Simulation summary

We ran HSE06@PBE on wurtzite-derived Zn₃MoN₄ and found that its calculated band gap Eg is 3.6 eV.
When CdCu₅ (P6/mmm) is calculated with PET-OMAD-S (machine-learned potential) (remark: without LO-TO splitting), the highest-frequency Γ mode without LO–TO splitting is 327 cm⁻¹.
We ran PET-MAD-S 1.6 (machine-learned potential) on TiMoAl₄ (Amm2) and found that its bulk modulus K is 119 GPa.
We ran GW (G0W0@PBE) on pyrite-type tin(IV) oxide (Pa-3) and found that its calculated band gap Eg is 1.2 eV. When SnO2 (rutile, P42/mnm) is measured, the band gap is 3.7 eV.
When In₃Ga₂AlP₆ (Cm) (-1% uniaxial strain along [100]) is calculated with PBE0@PBE, the calculated direct band gap is 2.359 eV.
When a 2D sheet of ferrous telluride is calculated with r2SCAN meta-GGA (remark: doubtful), the density of states within about 0.2 eV of the Fermi energy is 0.546 states/eV per atom and the near-EF spin polarization is 41.50 %.
When ZrCu₂Cd (Fm-3m) is calculated with SCAN, the density of states within about 0.2 eV of the Fermi energy is 0.316 states/eV per atom and the average electron speed at the Fermi level is 6.050 10⁵ m/s.
When rammelsbergite (NiAs2) (Pnnm) is calculated with DFT (PBE), the density of states within about 0.2 eV of the Fermi energy is 0.421 states/eV per atom.